Calculated properties

| crystal | symmetry | system | functional | remark | result |
|---|---|---|---|---|---|
| clean diamond(001)-2×1 slab | - | neutral Sn atom on C's site, 1.01 nm² slab cell | r²SCAN+rVV10 | a structure isn't fully relaxed; includes a rearrangement of the surface; its electronic state is in doubt | Bader charge of Sn in the top atomic layer 0.88 e |
| Ta2AlC | P63/mmc | Fe on Ta's site | RPBE on r²SCAN geometries | not checked against measurements | dissolution energy of Fe with elemental bulk Fe and Ta as reference states 1.81 eV |
| MoOCl3* → MoCl3* + O* on Mo(110) precovered with 14.3 Al/nm² | - | simulation cell of 1.12 nm² in the surface plane | harmonic transition-state theory on optB88-vdW//rev-vdW-DF2 | the same calculation in rev-vdW-DF2 missed its lab check on clean surfaces' barriers; it may split as it lands; may be too fast, as any rise to the separated fragments isn't counted; further bonds break past the saddle | log10(k_f/s⁻¹) at 200 °C 10.3; log10(k_f/s⁻¹) at 300 °C 10.7; log10(k_f/s⁻¹) at 400 °C 11.0 |
| bare amorphous HfO2 | - | reaction HfCl4 → HfCl3* + Cl* (dissociative adsorption), 1.19 nm² cell | rev-vdW-DF2//r²SCAN+rVV10 | r2SCAN+rVV10 missed its lab check on barriers; a higher saddle may lie on the way; a lower path may exist; one patch of a glass that a learned potential made | activation energy E_a measured from the adsorbed state 1.12 eV |
| monoclinic gallium sesquioxide | - | complex formed by a Zn-for-Ga substitution and a Fe-for-Ga substitution (Zn_Ga–Fe_Ga), charge -1, spin 5/2, on the Ga site with 4 O at a mean 1.84 Å and the Ga site with 6 O at a mean 2.00 Å, about C1 symmetry, nucleus: Zn with 4 O at 1.92 to 1.96 Å, part of the defect, 3.27 Å from the atom with the most spin | r²SCAN on HSE06 geometries | - | quadrupole coupling constant of ⁶⁷Zn 8.31 MHz; spin density integrated over the atom's Voronoi cell 0.012 electrons |
| gas-phase reaction Ru(C2H5)Cp(CO)2 + SiH3OH → Ru(OSiH3)Cp(CO)2 + C2H6 | - | second reactant: a molecular model of a lone silanol, in its smallest model; surface modeled: silica | ωB97X-D3(BJ) | - | molar entropy of the transition structure for elementary step 2 of 2 on the singlet PES relative to the separated reactants (298 K, 1 bar) -155.5 J/(mol K); ZPE correction to the TS enthalpy relative to the isolated reactants (singlet surface, step 2 of 2) 3.4 kJ/mol |
| 4H-carborundum | - | Hg-for-Si substitution (Hg_Si), 4H polytype, charge +1, spin 3/2, on the hexagonal site of Si, about C3v symmetry, nucleus: Si with 4 C at 1.88 to 1.89 Å, 3.36 Å from the atom with the most spin, mean of 3 alike | HSE06 | the isotropic part lacks core polarization | ²⁹Si principal hyperfine coupling constant (smallest in magnitude) 1.02 MHz; intermediate-magnitude principal value of the ²⁹Si hyperfine tensor 1.35 MHz; silicon-29 hyperfine interaction along the principal axis of strongest coupling 1.42 MHz |
| Ge(110), H-capped at every top Ge atom, with Br in place of 2.2 H per nm² | - | lateral cell area of 1.36 nm² | HSE06//r²SCAN+rVV10 | r2SCAN+rVV10 missed its lab check on level shifts | energy of the highest occupied electronic state in the slab's upper half, with the vacuum level at zero -5.26 eV; vacuum-referenced CBM projected on the upper half of the slab -3.84 eV |